Cu1 Se1 Sn1 Te2 Y1 (Cmcm) by r2SCAN + SOC → SOC-induced valence-band spin splitting 0.00 meV, k-linear spin-splitting coefficient of the valence band 0.00 eV Å, spin-orbit-induced spin splitting in the conduction band 0.00 meV, CB spin-splitting coefficient α 0.00 eV Å
C6H8AgBF4N4 (P-1) by r2SCAN + SOC → SOC-induced valence-band spin splitting 0.00 meV, k-linear spin-splitting coefficient of the valence band 0.00 eV Å, spin-orbit-induced spin splitting in the conduction band 0.00 meV, CB spin-splitting coefficient α 0.00 eV Å
Cd1 H9 K3 Mg2 (P-3m1) by r2SCAN + SOC → SOC-induced valence-band spin splitting 0.00 meV, k-linear spin-splitting coefficient of the valence band 0.00 eV Å, spin-orbit-induced spin splitting in the conduction band 0.00 meV, CB spin-splitting coefficient α 0.00 eV Å
Br6 Cs1 Li1 Te1 (P312) by r2SCAN + SOC → SOC-induced valence-band spin splitting 71 meV, spin-orbit-induced spin splitting in the conduction band 240 meV